First-principles data

When Ru at the Σ3(111)[1-10] coherent twin boundary in fcc Ir (substitutional at Ir site, 3.12 solute atoms/nm²) is calculated with LAK + Landauer transport (remark: the same calculation in r2SCAN missed its lab check on pure metals' clean boundaries; the solute hardly binds there; the solute's site lies off the boundary plane; may not be converged), the change in specific resistance relative to the clean grain boundary is 0.0203 fΩ m², the area-specific resistance is 0.120 fΩ m², the mean electron reflection probability is 18.2 % and the Landauer G/A is 1.521 ×10¹⁵ S/m².
When a symmetric Σ5 [001] tilt grain boundary on the (210) plane of CsCl-type NiAl containing Mn in place of Ni (number of solute atoms per unit GB area = 5.45 nm⁻²) is calculated with LDA + Landauer transport (remark: the same calculation in r2SCAN missed its lab check on pure metals' clean boundaries; the solute changed the boundary's structure; what a magnetic solute adds depends strongly on the functional; may not be converged), the change in specific resistance relative to the clean grain boundary is 0.106 fΩ m², the area-specific resistance is 0.880 fΩ m², the mean electron reflection probability is 47.4 % and the Landauer G/A is 0.5386 ×10¹⁵ S/m².